## 2-MnP4 (P-1), Fe substituting for Mn, 25% Fe
LDA results
remark: doubtful: the moment doesn't fit the electron count, so bands are partly filled on this k-mesh
total spin magnetic moment of the cell: 0.801 μB
maximum local spin moment: 0.535 μB

## Ba2Bi2O2Se3 (C2/m, #12), phosphorus at the selenium position (6-fold site), 1 in 9
PBEsol results
remark: doubtful
total spin magnetic moment of the cell: 0.355 μB
maximum local spin moment: 0.070 μB